Computed values

Calculations on orthorhombic aluminium oxide (Pnma) with LDA (remark: doubtful: the cells may differ in a second way, such as a distortion that only some of them made, so their differences needn't come from the stated change) yield a computed direct band gap of 3.623 eV. Experimentally, Al2O3 (hR10, R-3c) has a band gap of 8.7 eV (ceramic, >99% purity).
With PBEsol, we obtain for tetragonal MgAu<sub>2</sub>Al (P4/mmm) an elastic Debye temperature θ<sub>D</sub> of 220.9 K.
With HSE06, we obtain for rhombohedral MgCd<sub>3</sub>S<sub>2</sub>Se<sub>2</sub> (R-3m) a computed direct band gap of 1.195 eV.
Calculations on hexagonal BaZnGe (P-6m2) with r2SCAN yield a ΔH<sub>f</sub> of -0.59 eV/atom.
Calculations on rhombohedral perovskite potassium niobium oxide (under biaxial strain of -1% in the (11-20) plane) with r2SCAN yield a lattice constant c of 6.915 Å, a D<sub>calc</sub> of 4.656 g cm⁻³, a mean nearest-neighbour distance of 2.060 Å, a minimum first-shell distance around O of 1.889 Å, a maximum first-shell O–neighbour separation r<sub>max</sub> of 2.136 Å and a strain component in the direction normal to (11-20) of 0.686 %. Experiment gives unstrained KNbO3 (Amm2) a density of 4.64 g/cm³ (298 K).
With LDA, we obtain for orthorhombic Nb<sub>2</sub>IrCo<sub>5</sub> (Amm2) a N(E) within ~0.2 eV of E<sub>F</sub> of 0.909 states/eV per atom.
Calculations on Sr2Al2O5 (C2/m) with SCAN (remark: doubtful: it includes the strain energy of another functional's geometry) yield a ΔH<sub>f</sub> of -3.24 eV/atom.
With r2SCAN+rVV10, we obtain for tetragonal InGa<sub>3</sub>P<sub>2</sub>As<sub>2</sub> (P-4m2) (remark: doubtful: it includes the strain energy of another functional's geometry) a ΔH<sub>f</sub> of -0.42 eV/atom.